DFT results

We ran isotropic Eliashberg theory in PBEsol, with spin-orbit coupling on LiPdTl2 (Fm-3m) and found that its Tc obtained from the isotropic Eliashberg equations with spin–orbit coupling (SOC) is 1.2 K.

When CsCl-type thorium monotelluride is calculated with isotropic Eliashberg theory in PBEsol, with spin-orbit coupling, the Tc obtained from the isotropic Eliashberg equations with spin–orbit coupling (SOC) is 0.0 K.